Simulation summary

C2KO2Rb (Cmcm, no. 63) by HSE12 (remark: doubtful: it includes the strain energy of another functional's geometry) → mixing enthalpy with respect to I4/mmm KCO and I4/mmm RbCO 5.457 meV atom⁻¹
Ti2Nb2CN3 (P4mm), (110) surface, 8.7 Å film by hybrid DFT (HSE06) (remark: doubtful: it includes the strain energy of another functional's geometry) → surface energy 1.31 J/m^2
VAs4 (C2/c) by DFT (r2SCAN) → volume 19.3 Å^3/atom
AlGaS2Se (Cmc21, no. 36) by rev-vdW-DF2 → volume 21.3 Å^3/atom
NbO14TaY6 (C2, no. 5) by SCAN → theoretical energy gap 3.55 eV
Bi2Ge3O9 (P63/m, no. 176), Ag dopant on a Bi site, 1/4 substitution by DFT (PBEsol) → energy of substitution 5.57 eV
(11-20) Cu2P2Th surface (P-3m1, no. 164), 4.0 Å slab by hybrid DFT (HSE06) → theoretical energy gap 1.03 eV
Ge3IrSr (I4mm, no. 107), neutral vacancy on the Ir sublattice, vs. pure elements, 25 atoms/cell by DFT (r2SCAN) → defect formation energy 2.33 eV
CdHgS4Zn2 (Pm, no. 6) by hybrid DFT (HSE06) → theoretical energy gap 1.77 eV
ordered Sn0.5Ge0.125Si0.375 (Amm2, no. 38), P dopant on a Ge site, 1/4 substitution by DFT (r2SCAN) → energy of substitution 0.28 eV
L12 Rh3Ta, Sn dopant on a Ta site, 1/8 substitution by r²SCAN+SOC → density of electronic states g(E) within roughly 0.4 eV on either side of the Fermi level 0.605 states/eV per atom
Ag2I6Tc (R-3, no. 148), free-standing 2D crystal, 2-layer-thick film by vdW-DF3-opt1 → E_vac − EF 5.58 eV